First-principles data

Q: What does CCSD(T)//ωB97X-D3(BJ) give for gaseous AlMe3(C2H4) (name: (ethylene)trimethylaluminium) (remark: not checked against measurements)?
A: The vertical IP is 9.47 eV, the AIE is 8.42 eV, the EA_adiab is 0.60 eV and the anion vertical detachment energy is 1.89 eV.

Q: What does PBE0-D3(BJ)//ωB97X-D3(BJ) give for gaseous BH(OMe) (name: hydrido(methoxo)boron) (remark: not checked against measurements)?
A: The vertical IP is 8.09 eV, the AIE is 6.48 eV, the EA_adiab is -0.01 eV and the anion vertical detachment energy is 0.25 eV.

Q: What does ωB97M-V//ωB97X-D3(BJ) give for gaseous PO2H (name: hydridodioxophosphorus) (remark: not checked against measurements)?
A: The vertical IP is 12.82 eV, the AIE is 12.31 eV, the EA_adiab is 1.18 eV and the anion vertical detachment energy is 2.22 eV.

Q: What does CCSD(T)//ωB97X-D3(BJ) give for gaseous Ti(NH2)2 (name: diamidotitanium) (remark: not checked against measurements)?
A: The vertical IP is 6.50 eV and the AIE is 6.39 eV.

Q: What does B2GP-PLYP-D3(BJ)//ωB97X-D3(BJ) give for gaseous Nb(NH2)2 (name: diamidoniobium) (remark: not checked against measurements)?
A: The vertical IP is 6.74 eV and the AIE is 6.28 eV.

Task: estimate the B2GP-PLYP-D3(BJ)//ωB97X-D3(BJ) result for gaseous Rh(CO)2 (name: dicarbonylrhodium) (remark: not checked against measurements).
Answer: vertical IP 8.44 eV, vertical electron affinity 1.91 eV, EA_adiab 2.53 eV and anion vertical detachment energy 2.84 eV

Task: estimate the ωB97M-V//ωB97X-D3(BJ) result for gaseous GaCl2(OPh) (name: dichloro(phenoxo)gallium) (remark: not checked against measurements).
Answer: vertical IP 8.66 eV, AIE 8.16 eV, vertical electron affinity 0.30 eV, EA_adiab 1.89 eV and anion vertical detachment energy 3.47 eV

Task: estimate the ωB97M-V//ωB97X-D3(BJ) result for gaseous PtMe3 (name: trimethylplatinum) (remark: not checked against measurements).
Answer: vertical IP 7.55 eV, AIE 6.58 eV, vertical electron affinity 1.08 eV, EA_adiab 2.00 eV and anion vertical detachment energy 2.60 eV

Q: What does CCSD(T)//ωB97X-D3(BJ) give for gaseous AlMe3(NHMe2) (name: (dimethylamine)trimethylaluminium) (remark: not checked against measurements)?
A: The vertical IP is 9.00 eV and the AIE is 7.92 eV.

Task: estimate the ωB97M-V//ωB97X-D3(BJ) result for gaseous GaH2(NEt2) (name: (diethylamido)dihydridogallium).
Answer: vertical IP 8.14 eV

Task: estimate the r2SCAN-D4//ωB97X-D3(BJ) result for gaseous AsCl2(NEtMe) (name: dichloro(ethylmethylamino)arsine) (remark: not checked against measurements).
Answer: vertical IP 8.77 eV, EA_adiab 1.40 eV and anion vertical detachment energy 2.96 eV

Task: estimate the r2SCAN-D4//ωB97X-D3(BJ) result for gaseous TiCl3(OiPr) (name: trichloro(isopropoxo)titanium) (remark: not checked against measurements).
Answer: vertical IP 10.24 eV, vertical electron affinity 1.08 eV, EA_adiab 1.75 eV and anion vertical detachment energy 2.21 eV

Task: estimate the PBE0-D3(BJ)//ωB97X-D3(BJ) result for gaseous RhMe2 (name: dimethylrhodium) (remark: not checked against measurements).
Answer: vertical IP 7.98 eV, vertical electron affinity 0.72 eV, EA_adiab 0.82 eV and anion vertical detachment energy 0.78 eV

Q: What does PBE0-D3(BJ)//ωB97X-D3(BJ) give for gaseous IrHCl2 (name: dichlorohydridoiridium) (remark: not checked against measurements)?
A: The vertical IP is 9.59 eV, the AIE is 9.54 eV, the vertical electron affinity is 2.69 eV, the EA_adiab is 2.82 eV and the anion vertical detachment energy is 3.00 eV.

Q: What does CCSD(T)//ωB97X-D3(BJ) give for gaseous SiMe2(OH)2 (name: dihydroxydimethylsilane) (remark: not checked against measurements)?
A: The vertical IP is 10.78 eV and the AIE is 9.65 eV.

Q: What does r2SCAN-D4//ωB97X-D3(BJ) give for gaseous Si(nPr)Cl (name: chloro(propyl)silicon) (remark: not checked against measurements)?
A: The vertical IP is 8.34 eV, the AIE is 7.86 eV, the vertical electron affinity is 0.84 eV and the anion vertical detachment energy is 1.26 eV.

Q: What does CCSD(T)//ωB97X-D3(BJ) give for gaseous SiH2(CO) (name: carbonyldihydridosilicon) (remark: not checked against measurements)?
A: The vertical IP is 8.94 eV, the AIE is 8.43 eV, the EA_adiab is 0.51 eV and the anion vertical detachment energy is 1.21 eV.

Task: estimate the B2GP-PLYP-D3(BJ)//ωB97X-D3(BJ) result for gaseous Zn(O2CH) (name: (formato)zinc) (remark: not checked against measurements).
Answer: vertical IP 8.49 eV, AIE 8.29 eV, vertical electron affinity 1.43 eV, adiabatic electron affinity EA_ad (anion undergoes rearrangement) 1.94 eV and VDE (rearranged anion) 2.62 eV

Task: estimate the PBE0-D3(BJ)//ωB97X-D3(BJ) result for gaseous RuF3(OH) (name: trifluoro(hydroxo)ruthenium) (remark: not checked against measurements; a ground state's spin is unsure).
Answer: vertical IP 11.68 eV, AIE 10.55 eV, vertical electron affinity 3.50 eV and EA_adiab 3.81 eV

Task: estimate the B2GP-PLYP-D3(BJ)//ωB97X-D3(BJ) result for gaseous MoCpH (name: (cyclopentadienyl)hydridomolybdenum) (remark: not checked against measurements; a ground state's spin is unsure).
Answer: vertical IP 6.61 eV, AIE 6.35 eV, vertical electron affinity 0.62 eV and EA_adiab 0.73 eV

Q: What does r2SCAN-D4//ωB97X-D3(BJ) give for gaseous Ir(iPr-amd)(CO) (name: carbonyl(N,N'-diisopropylacetamidinato)iridium) (remark: not checked against measurements)?
A: The vertical IP is 6.65 eV, the AIE is 6.48 eV, the vertical electron affinity is 0.91 eV, the EA_adiab is 1.33 eV and the anion vertical detachment energy is 1.69 eV.

Q: What does r2SCAN-D4//ωB97X-D3(BJ) give for gaseous In(OMe) (name: methoxoindium) (remark: not checked against measurements)?
A: The vertical IP is 8.54 eV and the AIE is 8.24 eV.

Q: What does r2SCAN-D4//ωB97X-D3(BJ) give for gaseous AsOI2 (name: diiodooxoarsenic) (remark: not checked against measurements)?
A: The vertical IP is 9.19 eV, the adiabatic IE with rearrangement upon ionization is 8.44 eV and the EA_adiab is 3.98 eV.

Q: What does ωB97M-V//ωB97X-D3(BJ) give for gaseous XeF (name: xenon monofluoride) (remark: not checked against measurements; spin-contaminated)?
A: The vertical IP is 11.80 eV.